DFT results

## alpha-Al₂O₃, vacancy–gallium defect pair (V(Al)–Ga(Al)), in the q = -3 charge state
DFT (r2SCAN) results
Bader charge of one Al atom 0.9 Å from the defect center: 2.52 e
Bader charge of one O atom 1.2 Å from the defect center: -1.60 e
Bader charge of one O atom 1.8 Å from the defect center: -1.68 e
Bader charge of one O atom 2.0 Å from the defect center: -1.68 e
Bader charge of one O atom 2.2 Å from the defect center: -1.68 e
Bader charge of one O atom 2.4 Å from the defect center: -1.68 e